Calculated properties

A (11-20) slab of Mg<sub>3</sub>SSe<sub>2</sub> (P3m1) (thickness t = 4.1 Å) was studied in DFT-r2SCAN, where its ionization potential (IP) equals 6.4 eV.

A (11-20) slab of BaGeF<sub>6</sub> (R-3m) (thickness t = 11.2 Å) was studied in DFT-PBE, where its ionization potential (IP) equals 9.0 eV.

The (11-20) surface of NaBiSSe (R3m) (8.3 Å film) was studied in HSE06@PBE, where its ionization potential (IP) equals 5.3 eV.

An isolated sheet of InS was studied in DFT-PBE, where its ionization potential (IP) equals 6.4 eV.

A (100) slab of ordered InP<sub>0.5</sub>As<sub>0.5</sub> (Pmn2<sub>1</sub>) (thickness t = 8.6 Å) was studied in DFT-HSE06, where its ionization potential (IP) equals 5.5 eV.

An isolated sheet of WSSe (Cm) (1-layer) was studied in DFT (LDA), where its ionization potential (IP) equals 5.6 eV.

A (11-20) slab of HgZnSSe (R3m) (thickness t = 8.1 Å) was studied in DFT-PBE, where its ionization potential (IP) equals 5.7 eV.

Within DFT-PBE, a thin film exposing the (110) face of HgTe (thickness of about 7 Å, with substitution of the outermost Te by S) is found to have an ionization potential (IP) of 5.6 eV.